Simulation summary

Calculations on the initial uptake of (cyclopentadienyl)trimethoxohafnium with no inhibitor on bare Ru(0001) versus amorphous HfO2 with 6.7 OH per nm² (precursor at 10 Pa) with transition-state theory on rev-vdW-DF2//r²SCAN+rVV10 (no better than guessing on published processes) (remark: this method missed its lab check on sticking probabilities; first steps on ideal surfaces, not a film's selectivity; one patch of a glass that a learned potential made; this approach missed its lab check on selectivity; uptake on HfO2 may be too high; uptake on Ru(0001) may be too high) yield a log10 of the uptake rate on Ru(0001) over that on HfO2 (150 °C) of 0.0, a log10 of the uptake rate on Ru(0001) over that on HfO2 (250 °C) of 0.0 and a log10 of the uptake rate on Ru(0001) over that on HfO2 (350 °C) of 0.1.